First-principles data

At the HSE06 ΔSCF on r²SCAN+rVV10 geometries level, a surface O atom (bonded to Zn, In and Ga; 2.3 Å below the adsorbate-free surface's top heavy atom) beside intact adsorbed SiMe3(NHSiMe3) on clean amorphous InGaZnO$_4$ (surface coverage 0.86 nm⁻²) (remark: its lab check passed, but had no case like this; one small patch, and a learned potential made the glass; a bond of the surface opens) shows a core-level O 1s binding energy (from the vacuum level of the adsorbate-free surface, calibrated to one measured line) of 536.32 eV and a core-level O 1s binding-energy shift (relative to the substrate's own line) of 0.27 eV.
According to r²SCAN ΔSCF on r²SCAN+rVV10 geometries, a surface O atom (bonded to 2 Hf, and to Mo of the adsorbate; 1.7 Å below the adsorbate-free surface's top heavy atom) beside intact adsorbed MoOCl4 on amorphous HfO2 with 6.7 OH per nm² (coverage 0.84 per nm²) (remark: its lab check passed, but had no case like this; one small patch, and a learned potential made the glass; at best metastable, as a reacted form is lower; a bond of the surface opens) has a core-level O 1s binding energy (from the vacuum level of the adsorbate-free surface, calibrated to one measured line) of 535.74 eV, a core-level O 1s binding-energy shift (relative to the substrate's own line) of 1.39 eV, an initial-state part of the O 1s shift (relative to the substrate's own line) of 1.82 eV and a final-state (screening) part of the O 1s shift (relative to the substrate's own line) of -0.43 eV.
At the RPBE ΔSCF on r²SCAN+rVV10 geometries level, a surface O atom (bonded to Ir, and to Si of the adsorbate; 0.8 Å above the adsorbate-free surface's top heavy atom) beside reacted Si(OEt)4 (split into C6H15O3Si (on Ir and O) and C2H5O (on Ir)) on Ir(111) with one fcc-bound O atom per four top-layer Ir atoms (2×2 periodicity) (surface coverage 0.98 nm⁻²) (remark: its lab check passed, but had no case like this; other products may be lower) shows a core-level O 1s binding energy (from the Fermi level, calibrated to one measured line) of 529.50 eV.
According to r²SCAN ΔSCF on r²SCAN+rVV10 geometries, a surface O atom (bonded to H and Si, and to Hf of the adsorbate; donating an H bond to O; 0.1 Å below the adsorbate-free surface's top heavy atom) beside the adsorbed product of the step O-HfI3* + H2O → O-HfI2(OH)* + HI (earlier: HfI4 binds at O-H and loses I as HI) on SiO$_2$(101) (α-cristobalite, single SiOH: 4.9 nm⁻²) (surface coverage 0.61 nm⁻²) (remark: its lab check passed, but had no case like this; the product may have lower forms) has a core-level O 1s binding energy (from the vacuum level of the adsorbate-free surface, calibrated to one measured line) of 539.38 eV, a core-level O 1s binding-energy shift (relative to the substrate's own line) of 1.40 eV, an initial-state part of the O 1s shift (relative to the substrate's own line) of 1.41 eV and a final-state (screening) part of the O 1s shift (relative to the substrate's own line) of -0.01 eV.
According to RPBE ΔSCF on r²SCAN+rVV10 geometries, an O atom (bonded to H, and to 3 Rh of the surface) of intact adsorbed OH on bare Rh(111) (coverage 1.01 per nm²) has a core-level O 1s binding energy (from the Fermi level, calibrated to one measured line) of 531.31 eV.
At the PBEsol ΔSCF on r²SCAN+rVV10 geometries level, a surface O atom (bonded to 4 Mg, and to Si of the adsorbate; 0.5 Å above the adsorbate-free surface's top heavy atom) beside reacted SiMe3Cl (split into C3H9Si (on O) and Cl (on Mg)) on clean (100) surface of MgO (surface coverage 0.71 nm⁻²) (remark: its lab check passed, but had no case like this; other products may be lower) shows a core-level O 1s binding energy (from the vacuum level of the adsorbate-free surface, calibrated to one measured line) of 535.91 eV and a core-level O 1s binding-energy shift (relative to the substrate's own line) of 1.87 eV.
At the LAK ΔSCF on r²SCAN geometries level, an O atom (bonded to 2 Hf at 1.95 to 1.96 Å with an angle of 141°; 4.5 Å into the amorphous HfO2 from the electrode's outer plane) in a stack of amorphous HfO$_2$ sandwiched between TiN(001) electrodes with 5.2 additional O atoms/nm² (remark: atoms' shifts narrowly missed their lab check; one small model of the interface; the stack has a lower, rebuilt form; the oxide's binding energies are probably too high) shows a core-level O 1s binding energy (from the Fermi level, calibrated to one measured line) of 529.43 eV.
At the r²SCAN ΔSCF on r²SCAN+rVV10 geometries level, a surface O atom (bonded to 2 Zn, and to Ga of the adsorbate; 0.2 Å above the adsorbate-free surface's top heavy atom) beside the adsorbed product of the step O-GaEt2* + H2O → O-GaEt(OH)* + C2H6 (earlier: GaEt3 binds at O-H and loses Et as C2H6) on hydroxylated wurtzite ZnO(0001), with 5.6 bridging OH per nm² (coverage 0.92 per nm²) (remark: its lab check passed, but had no case like this; the slab has an unscreened polarization field; the slab's own field lowers the top's lines by roughly 0.2 eV against the substrate's; the product may have lower forms) shows a core-level O 1s binding energy (from the vacuum level of the adsorbate-free surface, calibrated to one measured line) of 532.56 eV, a core-level O 1s binding-energy shift (relative to the substrate's own line) of -0.72 eV and an initial-state part of the O 1s shift (relative to the substrate's own line) of -0.91 eV.
According to r²SCAN ΔSCF on r²SCAN+rVV10 geometries, bare tetragonal SrTiO3(001), SrO-ended (remark: its lab check passed, but had no case like this; the real surface's full reconstruction is left out) has a core-level O 1s binding energy (interior line, about 4 Å deep, from the vacuum level, calibrated to one measured line) of 531.44 eV.
According to HSE06 ΔSCF on r²SCAN+rVV10 geometries, an O atom (bonded to C, and to Al of the surface; one of 2 alike) of intact adsorbed CO2 on clean (10-10) surface of AlN (surface coverage 1.08 nm⁻²) (remark: its lab check passed, but had no case like this) has a core-level O 1s binding energy (from the vacuum level of the adsorbate-free surface, calibrated to one measured line) of 537.09 eV.
At the PBEsol ΔSCF on r²SCAN+rVV10 geometries level, an O atom (in C3H6O2; bonded to H and C) of reacted EtCOOH (inserted into a surface Si-Si bond) on Cl–Si(100)(2×1) with one Si–Cl bond per dimer atom (surface coverage 0.85 nm⁻²) (remark: other products may be lower) shows a core-level O 1s binding energy (from the vacuum level of the adsorbate-free surface, calibrated to one measured line) of 538.25 eV.
According to r²SCAN ΔSCF on r²SCAN+rVV10 geometries, an O atom (bonded to C and Ga) of gaseous isopropoxodimethylgallium (GaMe2(OiPr)) (isolated molecule) (remark: its lab check passed, but lacked some of these elements) has a core-level O 1s binding energy (from the vacuum level, calibrated to one measured line) of 536.43 eV, a core-level O 1s binding-energy shift (relative to O bonded to 2 H in gaseous H2O) of -3.47 eV, an initial-state part of the O 1s shift (relative to O bonded to 2 H in gaseous H2O) of -1.00 eV and a final-state (screening) part of the O 1s shift (relative to O bonded to 2 H in gaseous H2O) of -2.47 eV.